Simulation summary

With r2SCAN-D4//ωB97X-D3(BJ), we obtain for the gas-phase dissociative electron attachment e⁻ + P(OMe)2 → P(OMe)⁻ + OCH3 (remark: not checked against measurements) a thermochemical threshold energy at 0 K of 2.76 eV. Calculations on the reaction HI* + O* → OH* + I* on Si-terminated hexagonal MoSi2(10-11) with r2SCAN+rVV10//rev-vdW-DF2 (remark: the same calculation in rev-vdW-DF2 missed its lab check) yield an activation barrier from the separately adsorbed reactants of 0.12 eV. Calculations on yttrium and niobium co-doped ZrO2, monoclinic P21/c polymorph, 6.25% and 6.25% of cation sites respectively (polar-phase (001) in-plane lattice, ε∥ = +2%, this phase in its lowest-energy epitaxial orientation, single quasirandom Zr28Y2Nb2O64 supercell) with r2SCAN+rVV10 yield an effective coordination number of O of 3.4 and a mean bond length of O of 2.139 Å. Calculations on wurtzite Al0.75Sc0.25N with Mg on 2.08% of the cation sites and Hf on 2.08% of the cation sites (stress-free, one quasi-random Al34Sc12HfMgN48 cell, single domain) with r2SCAN+rVV10 yield a clamped-ion piezoelectric constant e33 of -0.50 C/m², an internal-strain part of the piezoelectric constant e33 of 2.77 C/m² and a clamped-ion elastic constant C33 of 382 GPa. With r2SCAN+rVV10, we obtain for the reaction H* + H* → H2(g) (recombinative desorption) with one atom from each of two neighbouring top atoms that aren't dimerised (SiH-H and SiH-H) on H-covered Ge(001)-2×1, with its top layer of Si (2.56 nm² simulation cell) a zero-point correction to the activation barrier of -0.16 eV and a zero-point correction to the reaction energy (to the separated products) of -0.14 eV. With r2SCAN+rVV10, we obtain for the reaction O-H* + O-Hf(OH)3* → (O)2Hf(OH)2* + H2O (condensation; following O-H* + HfCl4 → O-HfCl3* + HCl and then O-HfCl3* + H2O → O-HfCl2(OH)* + HCl and then O-HfCl2(OH)* + H2O → O-HfCl(OH)2* + HCl and then O-HfCl(OH)2* + H2O → O-Hf(OH)3* + HCl; the grafted Hf is bonded to one O and one OH of the surface) on non-crystalline SiO2 with 4.1 surface OH per nm² (1.45 nm² simulation cell) (remark: one patch of a glass that a learned potential made) a zero-point correction to the activation barrier of -0.07 eV. Calculations on Cl at the Σ5 (001) twist grain boundary in fcc Rh (solute concentration at the boundary of 1 atom/0.72 nm²) with DFT-PBEsol (remark: only its sign in r2SCAN was checked against measurements) yield a Rice-Wang change in the work of separation per solute atom (negative if embrittling) (solute at its most stable site on either fracture surface) of -3.68 eV. With DD-r2SCAN, we obtain for the carbon-hydrogen pair (C(As)–H(i)) in cubic BAs (most stable geometry for each charge state) (remark: not checked against measurements) a relaxation volume (charge -1, Fermi level at the valence band top) of -7.0 Å³, a relaxation volume (charge -1, Fermi level at the conduction band bottom) of -5.9 Å³, a slope of the formation energy with tensile biaxial strain in the (001) plane (charge -1, Fermi level at the valence band top) of 97 meV/%, a slope of the formation energy with tensile strain under uniaxial stress along [110] (charge -1, Fermi level at the valence band top, minimum over orientations) of -29 meV/% and a slope of the formation energy with tensile strain under uniaxial stress along [110] (charge -1, Fermi level at the valence band top, maximum over orientations) of 124 meV/%.